r²SCAN+rVV10 run on a-SiCN:H (39 at.% H, Si₃₆N₂₂C₂₈H₅₄), reaction Si-C + H2 → Si-H + H-C of one molecule with one Si-C bond, at one 1.95 Å bond picked for a low transition state, with the attacked Si bonded to 2 N and 2 C, and the leaving C to 1 H and 3 Si at angles of 85°, 108° and 122° to the bond, with the molecule beside it, before it reacts (remark: the glass is a bond-switching model) finished: Si–C distance for the scissile bond (attacked to departing atom) = 1.95 angstrom, Si(attacked)–H(attacking, from the molecule) distance = 3.91 angstrom, internuclear distance r between the attacking and transferred H atoms of the molecule = 0.75 angstrom, d(C_leaving–H_transferred) = 3.66 angstrom